## ZrCoGe₂ (P4/nmm)
r2SCAN results
cell volume per atom: 16.0 Å³/atom

## LuPo (lutetium polonide) (P6₃/mmc)
PET-MAD-S 1.6 (machine-learned potential) results
lowest ω_opt(Γ) (< 0 if imaginary): 70.37 1/cm

## Al5Ga2P6As (R3m), at 2 GPa
r2SCAN results
calculated bandgap energy: 1.59 eV

## BaPbHf₂O₆ (Pmm2)
HSE06@PBE results
calculated bandgap energy: 4.97 eV

## MgAu₂F₈ (I422)
B3PW91 results
calculated Eg^dir: 4.075 eV
50th-percentile optical transition energy: 10.37 eV

## TlMgSbBr₆ (P-31m)
r2SCAN results
remark: doubtful
hole eff. mass (directional harmonic avg.): 1.679 m0

## ThTeF₂ (Pmmn)
PBEsol results
ΔEf: -3.00 eV/atom

## ordered Ge₀.₃₇₅Si₀.₆₂₅ (Fmm2)
PBEsol results
cell volume per atom: 20.9 Å³/atom

## Zn₇HgSe₇Te (P3m1), -2% uniaxial strain along [0001]
r2SCAN results
calculated bandgap energy: 0.80 eV

## Ba₂PdNiSb₂ (P-6m2), +2.4% biaxial strain in the (0001) plane
LDA results
near-Fermi-level density of states (DOS, window half-width ≈ 0.2 eV): 1.033 states/eV per atom
spin polarization near the Fermi level: -13.10 %
maximum atom-resolved spin moment: 0.234 μ_B

## Mg₃Zn₅S₆Te₂ (P3m1)
HSE06 results
calculated Eg^dir: 1.389 eV
hole eff. mass (directional harmonic avg.): 0.330 m0

## Li₂TiBr₆ (P-31m), on the lattice of Li2HfBr6
MACE-MPA-0+D3(BJ) (machine-learned potential) results
elastic stiffness c44: 3.39 GPa
Poisson's ratio (Voigt–Reuss–Hill average): 0.239